crystal  space group  method  hole effective mass (harmonic mean over directions) [m0]  mixing energy relative to As2Te3 and P2Te3 in the C2/m structure [meV/atom]
AsP3Te6  Cm  HSE06+D3(BJ)  0.109  0.343